| formula | space group | case | method | remark | result | expt. |
|---|---|---|---|---|---|---|
| PdAuSn8 | - | (010) film, about 12 Å thick (on the ordered crystal's own axes), with Ge for the outermost Sn | rev-vdW-DF2 | doubtful | electronic DOS in a window of about ±0.2 eV centered on the Fermi energy 0.342 states/eV per atom | - |
| Mg5Al3 | Amm2, no. 38 | - | PBE | - | calculated density 2.087 g/cm³; nearest-neighbor distance averaged over all atoms 3.001 Å; a 5.008 Å; lattice constant b 6.087 Å; c-axis lattice parameter 10.57 Å; average nearest-neighbor distance around Mg (CN = 12) 3.058 Å | - |
| zinc tungsten oxide | C2/c, no. 15 | 2D sheet, 1-layer | LDA | - | E_f -2.22 eV per atom | - |
| ScY2AlO6 | P-6m2, no. 187 | - | HSEsol | - | theoretical smallest valence-to-conduction band gap at the same k-point 4.806 eV | - |
| Zr12MnNiTe4 | P-62m, no. 189 | - | PBEsol | doubtful: it includes the strain energy of another functional's geometry | E_f -0.60 eV per atom | - |
| WIrO4 | Cmmm | (100) surface, 13.1 Å film | PBE | - | E_vac − EF 5.56 eV | - |
| Na4Li2CdCl8 | I4/mmm, no. 139 | - | PBE | doubtful | harmonic mean of the directional hole effective masses 2.103 m₀ | - |
| (100)-oriented Au2Cu5 surface | C2/m, no. 12 | slab thickness = 8.7 Å | PBEsol | - | nearest-neighbor distance averaged over all atoms 2.526 Å; z_max − z_min of the slab's atomic positions 7.838 Å; closest atom–atom distance 2.484 Å | - |
| (100)-oriented ordered Zr0.5Ti0.5Si surface | Pmn2_1, no. 31 | slab thickness = 3.7 Å | LDA | - | electronic DOS in a window of about ±0.2 eV centered on the Fermi energy 0.766 states/eV per atom | - |
| (110)-oriented Li3In surface | Fm-3m, no. 225 | slab thickness = 4.7 Å | MACE-MPA-0 (machine-learned potential) | - | E_surf 0.53 J m⁻² | - |
| Cd2AsI | P3m1, no. 156 | 2D sheet, 2-layer-thick film | PBE+D3(BJ) | - | nearest-neighbor distance averaged over all atoms 2.688 Å; height difference Δz between the highest and lowest atoms 11.73 Å; average spacing between neighboring layers 7.597 Å | - |
| B1 aluminium arsenide | - | zinc on the aluminum site, x_Zn = 3.7% | PBEsol | doubtful: the k-mesh, or the interpolation on it, may be too coarse | electronic DOS in a window of about ±0.4 eV centered on the Fermi energy 0.372 states/eV per atom | - |
| YNbPd | I4mm, no. 107 | - | PET-OMat-S (machine-learned potential) | - | G_Hill 37.18 GPa; VRH Young's modulus 98.67 GPa; C11 147.1 GPa; C12 46.56 GPa; C13 85.20 GPa; C33 131.8 GPa | - |
| B2 MnPd | Pm-3m, no. 221 | - | SCAN | - | electronic DOS in a window of about ±0.4 eV centered on the Fermi energy 0.473 states/eV per atom; largest local spin magnetic moment μ_spin 4.183 μB | MnPd (P4/mmm): ordered moment 4.4 μB (for Mn, neutron diffraction) |
| (110)-oriented Ga2Cu surface | Fm-3m, no. 225 | slab thickness = 10.2 Å | rSCAN | - | electronic DOS in a window of about ±0.2 eV centered on the Fermi energy 0.302 states/eV per atom | - |
| TaSi3C4 | P3m1, no. 156 | neutral tantalum monovacancy, periodic cell with 32 atoms | PBE | doubtful | electronic DOS in a window of about ±0.4 eV centered on the Fermi energy 0.165 states/eV per atom | - |